RbCr(C2O4)2·2H2O (C2/m) by r2SCAN+U => F_vib including zero-point energy at 50 K 147 meV/atom, F_vib including zero-point energy at 100 K 145 meV/atom, F_vib including zero-point energy at 200 K 136 meV/atom, F_vib including zero-point energy at 298 K 123 meV/atom, F_vib including zero-point energy at 600 K 54 meV/atom, F_vib including zero-point energy at 1000 K -82 meV/atom
Mg7NiO8 (P4/mmm), calculated at 300 K by r2SCAN+U => a-axis phonon thermal conductivity κph 36 W m-1 K-1, b-axis lattice thermal conductivity 36 W m-1 K-1, lattice thermal conductivity along [001] 34 W m-1 K-1
Sr3CaPtO6 (R-3c) by r2SCAN meta-GGA => hole Fröhlich coupling constant 3.58, h⁺ polaron binding energy 187 meV, m_pol (holes) 3.9 m_0, average LO phonon energy 50 meV
Cu2InAlSe4 (I-4), holes by HSE06+SOC => (PF/τ)_max (300 K) 13 ×10¹⁰ W/(m K² s), (PF/τ)_max (600 K) 40 ×10¹⁰ W/(m K² s), (PF/τ)_max (900 K) 65 ×10¹⁰ W/(m K² s)
Y2Mo3O12 (Pba2) by r2SCAN meta-GGA => average second-order on-site IFC of Y atoms 206 N/m, average second-order on-site IFC of Mo atoms 991 N/m, average second-order on-site IFC of O atoms 261 N/m
Cs3Sr2USe6 (C2/m) by r2SCAN+rVV10 => mean phonon frequency ⟨ω⟩ for Cs atoms 59 cm⁻¹, mean phonon frequency ⟨ω⟩ for Sr atoms 116 cm⁻¹, mean phonon frequency ⟨ω⟩ for U atoms 112 cm⁻¹, mean phonon frequency ⟨ω⟩ for Se atoms 121 cm⁻¹
chalcopyrite CuAlS2, free carriers (electrons) by HSE06+SOC => Seebeck coefficient S at T = 600 K and doping concentration 1e+18 cm⁻³ -551 μV K⁻¹, Seebeck coefficient S at T = 600 K and doping concentration 1e+19 cm⁻³ -356 μV K⁻¹, Seebeck coefficient S at T = 600 K and doping concentration 1e+20 cm⁻³ -186 μV K⁻¹, Seebeck coefficient S at T = 600 K and doping concentration 1e+21 cm⁻³ -67 μV K⁻¹
AgCuHgSiSe4 (I-4), free carriers (electrons) by r2SCAN+SOC (remark: The undoped crystal's own electrons and holes change the coefficient by 10 μV/K or more up to 10¹⁸ per cm³ at 600 K and up to 10¹⁹ at 900 K, and the second set's often at heavier doping and lower temperature too. Those values hang on the gap, and on giving electrons and holes the same relaxation time. r2SCAN usually makes a gap too narrow. HSE06 gives these bands a gap of 0.80 eV) => (S²σ/τ)_max at T = 300 K subject to abs(S) ≥ 100 μV/K 0.80 ×10¹⁰ W/(m K² s), (S²σ/τ)_max at T = 600 K subject to abs(S) ≥ 100 μV/K 3.1 ×10¹⁰ W/(m K² s)